crystal & symmetry & functional & theoretical electronic band gap [eV] \\
\hline
Zn2IrSc3 & I4/mmm & r2SCAN & 0.00 \\
HgAgCr4Se8 & F-43m & PBEsol+SOC & 0.00 \\